Calculated properties

When ordered BeSi0.75Ge0.25AsP (space group Cm) is calculated with DFT (PBE), the mean distance from Ge to its 4 nearest neighbours is 2.420 Å and the mean distance from Si to its 4 nearest neighbours is 2.349 Å. When ordered Al2Sn0.5Ge0.5SiO7 (space group Cm) is calculated with DFT (PBE), the mean distance from Ge to its 4 nearest neighbours is 1.832 Å and the mean distance from Sn to its 4 nearest neighbours is 2.004 Å. When ordered Sn0.5Ge0.5BiSbTe4 (space group P2) is calculated with DFT (PBE), the mean distance from Ge to its 4 nearest neighbours is 2.965 Å and the mean distance from Sn to its 4 nearest neighbours is 3.075 Å. When SnGeSi4O12 (space group C2) is calculated with DFT (PBE) (remark: doubtful), the mean distance from Ge to its 4 nearest neighbours is 1.774 Å. We ran DFT (PBEsol) on GeCSi10 (space group Cm) and found that its mean distance from Ge to its 4 nearest neighbours is 2.284 Å and its mean distance from C to its 4 nearest neighbours is 2.075 Å. When ordered K3AuSi1.5Ge2.5 (space group Pm) is calculated with r2SCAN meta-GGA, the mean distance from Ge to its 4 nearest neighbours is 2.584 Å and the mean distance from Si to its 4 nearest neighbours is 2.510 Å. When Si2GeO6 (space group C222) is calculated with r2SCAN meta-GGA, the mean distance from Ge to its 4 nearest neighbours is 1.727 Å. When YInSiGeO7 (space group P1) is calculated with DFT (PBE), the mean distance from Ge to its 4 nearest neighbours is 1.766 Å. When SnSi5Ge3C3 (space group Pm) is calculated with DFT (PBEsol), the mean distance from Ge to its 4 nearest neighbours is 2.401 Å and the mean distance from C to its 4 nearest neighbours is 1.997 Å. We ran r2SCAN meta-GGA on SnGe4 (space group C2/m) and found that its mean distance from Ge to its 4 nearest neighbours is 2.517 Å. We ran DFT-LDA on ordered MgSi0.5Ge0.5N2 (space group Pc) and found that its mean distance from Ge to its 4 nearest neighbours is 1.852 Å and its mean distance from Si to its 4 nearest neighbours is 1.747 Å. When GeCSi3 (space group Cm) is calculated with DFT (PBEsol), the mean distance from Ge to its 4 nearest neighbours is 2.282 Å and the mean distance from C to its 4 nearest neighbours is 1.999 Å.